formula, space group, case, method, remark, E_form [eV]
HfGeO4, P21212, "neutral Hf vacancy, 24-atom cell, from the pure elements", GGA-PBEsol, -, 17.13
YNi4Sb2, "P42/mnm, #136", "neutral antimony-site vacancy, 28-atom cell, from the pure elements", r²SCAN+SOC, doubtful: it includes the strain energy of another functional's geometry, 2.16
MgCdSSe, Cm, "neutral Se-on-S antisite (next to 2 Cd and 2 Mg), 36-atom cell, from the pure elements", mBEEF, doubtful: it includes the strain energy of another functional's geometry, 0.30
Tl5Se2I, "I4/mcm, #140", "neutral selenium-site vacancy, 32-atom cell, from the pure elements", GGA-PBEsol, -, 1.99